Computed values

Crystal; Case; Theory; Remark; Result
α-cristobalite SiO2(101) with 4.9 single silanols per nm²; "etch step (*CH2)(*O)2SiF + HF(g) + H2O(g) → (*CH2)(*O)SiF2 + *OH + H2O(g) (HF breaking the Si-O back bond, with H2O as the proton's relay; CH2 in place of one of the site's O neighbours), 1.63 nm² cell"; HSE06-D3(BJ)//r²SCAN+rVV10 with a ωB97M-V cluster correction; r2SCAN+rVV10 missed its lab check on barriers; "ΔE‡ relative to the adsorbed reactants 1.46 eV; transition state energy E_TS referenced to the free reactants 0.25 eV; backward activation energy E_a,b (adsorbed products as reference) 0.52 eV"
Si(100)-(2×1), with one Cl on each dimer atom; etch step (*Si)2(*SiCl)Si• + CH2F2(g) → (*Si)2(*SiCl)SiF + CH2F(g) (the dangling bond taking F from CH2F2), 1.18 nm² cell; HSE06-D3(BJ)//r²SCAN+rVV10; "this method missed its lab check on barriers; its electronic state is in doubt; semilocal DFT tends to lower or remove radicals' barriers"; "ΔE‡ relative to the adsorbed reactants 0.95 eV; transition state energy E_TS referenced to the free reactants 0.76 eV; backward activation energy E_a,b (adsorbed products as reference) 1.31 eV; ΔE_overall (maximum of later-state minus earlier-state energy, incl. desorption) 0.95 eV"